First-principles data

r2SCAN+U run on K2Co(SeO4)2·2H2O (P-1) finished: site-averaged Co spin moment (incl. induced contributions) = 3 Bohr magnetons